1. RuCl4/Ru(0001): detailed balance with unit sticking on optB88-vdW//rev-vdW-DF2 (remark: the same calculation in rev-vdW-DF2 missed its lab check on binding energies) lg(k_des/s⁻¹) at T = 200 °C -45.3, lg(k_des/s⁻¹) at T = 300 °C -34.3, lg(k_des/s⁻¹) at T = 400 °C -26.5